Computed values

Crystal	Space group	Theory	Result
ordered Sn0.375Si0.125Ge0.5	Fmm2, No. 42	r2SCAN meta-GGA	average distance from Si to its 4 nearest neighbors 2.509 Å
SnCdSiGeO7	P1, No. 1	DFT (PBE)	average distance from Si to its 4 nearest neighbors 1.650 Å
SnSi2Ge	Cm	DFT (PBE)	average distance from Si to its 4 nearest neighbors 2.505 Å; average distance from Ge to its 4 nearest neighbors 2.524 Å
GeHfSiO6	P2, No. 3	DFT (PBEsol)	average distance from Si to its 4 nearest neighbors 1.633 Å; average distance from Hf to its 4 nearest neighbors 1.938 Å
ordered Sn0.5Si0.5O2	C2, No. 5	DFT (PBE)	average distance from Si to its 4 nearest neighbors 1.632 Å
Ge6Si3C	Cm, No. 8	DFT-LDA	average distance from Si to its 4 nearest neighbors 2.354 Å; average distance from C to its 4 nearest neighbors 2.078 Å
ordered Si0.75Ge0.25O2	C2, No. 5	DFT (PBEsol)	average distance from Si to its 4 nearest neighbors 1.622 Å; average distance from Ge to its 4 nearest neighbors 1.744 Å